Computed values

Compound	Space group	Case	Theory	Remark	Result
cobalt disilicide	Fm3̄m	suspended (110)-oriented film, 0.75 nm in thickness,, 4 atomic layers, with 5 F atoms/nm² adsorbed in an ordered layer on the top face, 300 K, current along [1-10]	PBEsol on rescaled r2SCAN geometries	not checked against measurements	ballistic electrical conductance per unit transverse length 5.60 G₀/nm; Sharvin conductance per unit area 0.578 ×10¹⁵ S/m²; ratio of ballistic conductance per cross-sectional area to that of the bulk 0.719; σ/σ_bulk (same constant τ) 0.399; G_bal/G_bal,clean along the same crystal direction 0.767
cobalt aluminide	Pm3̄m	suspended (110)-oriented film, 1.2 nm in thickness,, 6 atomic layers, with 8.9 O atoms/nm² adsorbed in an ordered layer on the top face, 300 K, current along [001]	PBEsol	not checked against measurements	ballistic electrical conductance per unit transverse length 10.9 G₀/nm; Sharvin conductance per unit area 0.704 ×10¹⁵ S/m²; ratio of ballistic conductance per cross-sectional area to that of the bulk 1.45; σ/σ_bulk (same constant τ) 0.971; G_bal/G_bal,clean along the same crystal direction 1.05
molybdenum phosphide	P6̄m2	suspended (101̄0)-oriented film, 1.12 nm in thickness,, 8 atomic layers, unlike faces with the top one P-terminated, 300 K, current along [0001]	r2SCAN	not checked against measurements	ballistic-limit G/W (chemical potential shift Δμ = -0.2 eV) 8.32 G₀/nm; ballistic-limit G/W (chemical potential shift Δμ = -0.1 eV) 7.67 G₀/nm; ballistic-limit G/W (chemical potential shift Δμ = +0.1 eV) 8.46 G₀/nm; ballistic-limit G/W (chemical potential shift Δμ = +0.2 eV) 7.62 G₀/nm
PtAl	P213	free-standing 1.22 nm thick (100) film, 10 atomic layers, both faces Al/Pt-terminated and cut 0.92 Å above the next Al/Pt layer, 300 K, current along the less conductive in-plane <100> axis	r2SCAN	not checked against measurements	ballistic electrical conductance per unit transverse length 4.91 G₀/nm; Sharvin conductance per unit area 0.312 ×10¹⁵ S/m²; ratio of ballistic conductance per cross-sectional area to that of the bulk 1.54; σ/σ_bulk (same constant τ) 1.51
MoSi2	I4/mmm	free-standing 0.59 nm thick (101) film, 6 atomic layers, both faces Si-terminated and cut 0.99 Å above the next Mo layer, with 7.4 Cl atoms/nm² adsorbed in an ordered layer on the top face, 300 K, current along [010]	r2SCAN	not checked against measurements; the adsorbed atoms are so close that they probably repel and overlap	ballistic electrical conductance per unit transverse length 3.00 G₀/nm; Sharvin conductance per unit area 0.392 ×10¹⁵ S/m²; ratio of ballistic conductance per cross-sectional area to that of the bulk 3.62; σ/σ_bulk (same constant τ) 2.70; G_bal/G_bal,clean along the same crystal direction 0.603
rhodium	Fm3̄m	suspended (110)-oriented film, 2.29 nm in thickness,, 17 atomic layers, 300 K, current along [1-10]	PBEsol on rescaled r2SCAN geometries	not checked against measurements; functionals differ widely on its moments	ballistic electrical conductance per unit transverse length 52.6 G₀/nm; Sharvin conductance per unit area 1.79 ×10¹⁵ S/m²; ratio of ballistic conductance per cross-sectional area to that of the bulk 0.771; σ/σ_bulk (same constant τ) 0.604
molybdenum	Im3̄m	suspended (110)-oriented film, 2.9 nm in thickness,, 13 atomic layers, 300 K, current along [1-1-1]	r2SCAN	not checked against measurements	ballistic electrical conductance per unit transverse length 46.4 G₀/nm; Sharvin conductance per unit area 1.24 ×10¹⁵ S/m²; ratio of ballistic conductance per cross-sectional area to that of the bulk 1.03; σ/σ_bulk (same constant τ) 0.903
nickel monosilicide	Pnma	suspended (010)-oriented film, 1.17 nm in thickness,, 7 atomic layers, with 3.5 H atoms/nm² adsorbed in an ordered layer on the top face, 300 K, current along [001]	RPBE on rescaled r2SCAN geometries	not checked against measurements	ballistic electrical conductance per unit transverse length 5.37 G₀/nm; Sharvin conductance per unit area 0.351 ×10¹⁵ S/m²; ratio of ballistic conductance per cross-sectional area to that of the bulk 0.716; σ/σ_bulk (same constant τ) 0.401; G_bal/G_bal,clean along the same crystal direction 0.790
iridium	Fm3̄m	suspended (111)-oriented film, 1.78 nm in thickness,, 8 atomic layers, 300 K, current along [10-1]	PBEsol + non-self-consistent spin-orbit coupling on rescaled r2SCAN geometries	not checked against measurements	ballistic-limit G/W (chemical potential shift Δμ = -0.2 eV) 39.1 G₀/nm; ballistic-limit G/W (chemical potential shift Δμ = -0.1 eV) 39.2 G₀/nm; ballistic-limit G/W (chemical potential shift Δμ = +0.1 eV) 36.1 G₀/nm; ballistic-limit G/W (chemical potential shift Δμ = +0.2 eV) 36.1 G₀/nm
nickel disilicide	Fm3̄m	suspended (111)-oriented film, 1.24 nm in thickness,, 12 atomic layers, both faces Si-terminated and cut 0.78 Å above the next Ni layer, 300 K, current along [1-21]	RPBE on rescaled r2SCAN geometries	not checked against measurements	ballistic-limit G/W (chemical potential shift Δμ = -0.2 eV) 6.71 G₀/nm; ballistic-limit G/W (chemical potential shift Δμ = -0.1 eV) 7.38 G₀/nm; ballistic-limit G/W (chemical potential shift Δμ = +0.1 eV) 9.85 G₀/nm; ballistic-limit G/W (chemical potential shift Δμ = +0.2 eV) 10.0 G₀/nm
platinum	Fm3̄m	suspended (110)-oriented film, 0.69 nm in thickness,, 5 atomic layers, 300 K, current along [1-10]	RPBE on rescaled PBEsol geometries	not checked against measurements	ballistic-limit G/W (chemical potential shift Δμ = -0.2 eV) 15.3 G₀/nm; ballistic-limit G/W (chemical potential shift Δμ = -0.1 eV) 16.6 G₀/nm; ballistic-limit G/W (chemical potential shift Δμ = +0.1 eV) 15.6 G₀/nm; ballistic-limit G/W (chemical potential shift Δμ = +0.2 eV) 14.6 G₀/nm
titanium disilicide	Cmcm	suspended (010)-oriented film, 0.9 nm in thickness,, 6 atomic layers, both faces Si-terminated and cut 1.99 Å above the next Ti layer, 300 K, current along [001]	RPBE on rescaled r2SCAN geometries	not checked against measurements	ballistic-limit G/W (chemical potential shift Δμ = -0.2 eV) 10.6 G₀/nm; ballistic-limit G/W (chemical potential shift Δμ = -0.1 eV) 11.1 G₀/nm; ballistic-limit G/W (chemical potential shift Δμ = +0.1 eV) 7.93 G₀/nm; ballistic-limit G/W (chemical potential shift Δμ = +0.2 eV) 7.15 G₀/nm